{"compound": "SrGaAlTe4", "space_group": "I222", "method": "PBE", "calculated widest gap near the Fermi level [eV]": 0.776, "calculated gap between filled and empty levels [eV]": 0.776}
{"compound": "RhCo2", "space_group": "P-3m1", "method": "SevenNet-0 (machine-learned potential)", "bulk modulus [GPa]": 254}